{"formula": "3C-SiC", "case": "defect pair of B substituting for C and B substituting for C, 3C polytype, charge -1, spin 1/2, about C2v symmetry, nucleus: B with 4 Si at 1.92 to 1.97 Å, part of the defect and with the most spin, mean of 2 alike", "xc": "PBEsol on HSE06 geometries", "a_iso(¹¹B) [MHz]": 17.3, "axial part b of the boron-11 hyperfine tensor (where A∥ = a + 2b) [MHz]": 14.6, "e²qQ/h for ¹¹B [MHz]": 1.27, "integrated spin magnetization in the atom's Voronoi volume [electrons]": 0.208}
{"formula": "a shorted capacitor of polar (Pca21) Hf0.5Zr0.5O2 (001) between W(110) electrodes", "case": "8 cation planes thick, ordered alloy, bcc W strained to fit the film, single domain, polarization counted from cubic fluorite, with Sn in place of all the outermost cations at its top interface, polarized toward the top interface", "xc": "r2SCAN+rVV10", "remark": "not checked against measurements", "average out-of-plane polar off-centering of cations relative to anions in the bulk [angstrom]": 0.29}
{"formula": "Hf0.75Zr0.25O2 with the monoclinic P21/c structure, Ca acceptors on 6.25% of the cation sublattice, O-site vacancies (3.12%) providing charge compensation", "case": "zero stress, one Hf23Zr7Ca2O62 special quasirandom structure (SQS)", "xc": "HSE06", "remark": "not checked against measurements", "calculated band gap E_g (counting any defect levels) [eV]": 5.4}
{"formula": "lanthanum- and hydrogen-doped HfO2 in the nonpolar Pbcn o-phase (6.25% of cation sites and 3.12% of anion sites, respectively)", "case": "zero stress, one Hf30La2O62H2 special quasirandom structure (SQS)", "xc": "r²SCAN", "remark": "not checked against measurements", "energy relative to the polar orthorhombic Pca2_1 phase [meV per formula unit]": 24.7}
{"formula": "GaAs", "case": "Ni substituting for Ga, most stable geometry for each charge state", "xc": "r²SCAN", "remark": "one charge would lose its carrier to a band", "(-/2-) level relative to the valence band maximum [eV]": 1.06, "dε(-1/-2)/dP, referenced to the VBM [meV/GPa]": 4, "rate of change with pressure of E_C − E_T for the (-1/-2) level [meV/GPa]": 107, "lab value": "GaAs (F-43m): defect level above the valence band 0.2 eV (for Ni, acceptor, Ni2+/Ni3+ level, Ga site, Hall effect and photoionization)"}
{"formula": "wet etching of the Si-C bond of SiF3-CH=CH2 by HF2⁻ (cluster for a low-k film before or after plasma treatment)", "case": "explicit solvation by 3 further H2O, 1 mol dm⁻³ etchant, by an associative mechanism", "xc": "ωB97M-V/SMD//B3LYP-D4", "remark": "this method missed its lab check", "largest free energy barrier at 25 °C measured from the reactants or any preceding minimum [kJ mol⁻¹]": 84.2, "log10 of the Eyring rate constant per bond (s⁻¹) at 25 °C and 1 M etchant": -2.0, "log_10 of the per-bond second-order Eyring rate constant (M⁻¹ s⁻¹) at 25 °C in the dilute limit": -0.5}
{"formula": "gas-phase reaction [BMe2(OAc)]2 → 2 BMe2(OAc)", "xc": "a collision-limit estimate on CCSD(T)//PBE0-D3(BJ)", "remark": "not checked against measurements; at the collision or kT/h limit", "upper bound on log10(k∞/s⁻¹) at 200 °C": 13.0}
{"formula": "bare bixbyite-type Y2O3(111)", "case": "reaction Y* + Hdmae(g) → Y(dmae)* + H* (on O) (dmae = 2-dimethylaminoethoxide) at a top Y atom (originally bonded to 5 O), lateral cell area of 1.94 nm²", "xc": "r2SCAN+rVV10", "remark": "not checked against measurements; a state may be metastable", "ΔE_rxn for the ligand-uptake step [eV]": -3.03}